Computed values

r2SCAN+rVV10 predicts that polar orthorhombic ZrO2 with both Sn substitution (3.12% of cation sites) and uncompensated O-site vacancies (1.56% of O sites) (stress-free, one quasi-random Zr31SnO63 cell, uniform polarization reversal with oxygen crossing the cation planes, through Pbcm) (remark: this method missed its lab check; real films switch at far lower fields) has an E_c,int from the path's maximum slope, forward direction of 12.6 MV/cm and an intrinsic switching field from the maximum slope of the energy path, backward of 12.5 MV/cm. DFT-LDA predicts that GaN in the wurtzite structure ((0001) film at -2% biaxial strain, uniform polarization reversal through the layered hexagonal structure) (remark: the same calculation in r2SCAN+rVV10 missed its lab check; real films switch at far lower fields) has an E_c,int from the path's maximum slope, forward direction of 55.9 MV/cm and an intrinsic switching field from the maximum slope of the energy path, backward of 55.9 MV/cm. r²SCAN predicts that polar orthorhombic (Pca21) HfO2 with Al on 18.8% of the cation sites and compensating vacancies on 4.69% of the O sites (stress-free, one quasi-random Hf26Al6O61 cell, uniform polarization reversal with oxygen crossing the cation planes, through Pbcm) (remark: the same calculation in r2SCAN+rVV10 missed its lab check; the polar phase is strongly distorted; real films switch at far lower fields) has an E_c,int from the path's maximum slope, forward direction of 21.8 MV/cm and an intrinsic switching field from the maximum slope of the energy path, backward of 21.1 MV/cm. r2SCAN+rVV10 predicts that wz-AlN with a cation-site Yb concentration of 8.33% (stress-free, one quasi-random Al44Yb4N48 cell, uniform polarization reversal through the layered hexagonal structure) (remark: this method missed its lab check; real films switch at far lower fields) has an E_c,int from the path's maximum slope, forward direction of 28.0 MV/cm and an intrinsic switching field from the maximum slope of the energy path, backward of 28.0 MV/cm. DFT-LDA gives Gd-doped polar orthorhombic Hf0.5Zr0.5O2 (Pca2₁) with Gd on 6.25% of cation sites and charge-compensating vacancies on 1.56% of O sites ((111) film at -2% biaxial strain, one quasi-random Hf15Zr15Gd2O63 cell, uniform polarization reversal with oxygen crossing the cation planes, through Pbcm) (remark: the same calculation in r2SCAN+rVV10 missed its lab check; real films switch at far lower fields) an E_c,int from the path's maximum slope, forward direction of 15.9 MV/cm and an intrinsic switching field from the maximum slope of the energy path, backward of 14.9 MV/cm. r²SCAN gives Ti-alloyed polar Pca2₁ ZrO2 with Ti on 6.25% of cation sites ((001) film at -3% biaxial strain, one quasi-random Zr30Ti2O64 cell, uniform polarization reversal with the polar and spacer layers swapping roles) (remark: the same calculation in r2SCAN+rVV10 missed its lab check; real films switch at far lower fields) an E_c,int from the path's maximum slope, forward direction of 12.2 MV/cm and an intrinsic switching field from the maximum slope of the energy path, backward of 12.2 MV/cm. r²SCAN gives Sr-doped polar orthorhombic Hf0.5Zr0.5O2 (Pca2₁) with Sr on 6.25% of cation sites and charge-compensating vacancies on 3.12% of O sites (stress-free, one quasi-random Hf15Zr15Sr2O62 cell, uniform polarization reversal with oxygen crossing the cation planes, through Pbcm) (remark: the same calculation in r2SCAN+rVV10 missed its lab check; real films switch at far lower fields) an E_c,int from the path's maximum slope, forward direction of 17.6 MV/cm and an intrinsic switching field from the maximum slope of the energy path, backward of 17.7 MV/cm. GGA-PBEsol predicts that Pca2₁ ZrO2 with In on 3.12% and Ta on 3.12% of the cation sites (stress-free, one quasi-random Zr30InTaO64 cell, uniform polarization reversal with oxygen crossing the cation planes, through Pbcm) (remark: the same calculation in r2SCAN+rVV10 missed its lab check; real films switch at far lower fields) has an E_c,int from the path's maximum slope, forward direction of 14.4 MV/cm and an intrinsic switching field from the maximum slope of the energy path, backward of 14.4 MV/cm.